DFT results

Cl<sub>6</sub>Cs<sub>2</sub>NaRh (Fm-3m) by TASK => calculated direct band gap 1.945 eV
AgAlHg<sub>2</sub>Te<sub>4</sub> (I-42m), P = 6 GPa by evGW0@r²SCAN => calculated direct band gap 1.339 eV
C<sub>7</sub>Hf<sub>3</sub>Si<sub>4</sub> (R3m), constrained to the Ti<sub>3</sub>Si<sub>4</sub>C<sub>7</sub> lattice by hybrid DFT (HSE06) => calculated direct band gap 1.567 eV
Al<sub>2</sub>As<sub>3</sub>Ga (Cmc2<sub>1</sub>) by B3LYP => calculated direct band gap 2.453 eV
ordered In<sub>0.5</sub>Ga<sub>0.5</sub>P (Cmmm), P = 6 GPa by hybrid DFT (HSE06) => calculated direct band gap 1.863 eV [experimental value: In0.5Ga0.5P (alloy, F-43m) at ambient pressure: band gap = 1.9 eV (298 K, direct, random alloy (disordered Ga/In))]
Mg2ZnN2 (I4/mmm), at 4 GPa by hybrid DFT (HSE06) => calculated direct band gap 1.331 eV
GaSbSeTe<sub>2</sub> (C2/m) by HSE06+D3(BJ) (remark: doubtful: it relaxed to a cell whose proportions differ from the given one's by over 8%) => calculated direct band gap 0.319 eV
GePb<sub>4</sub>S<sub>3</sub>Se<sub>2</sub> (I4mm) by DFT (LDA) => calculated direct band gap 0.326 eV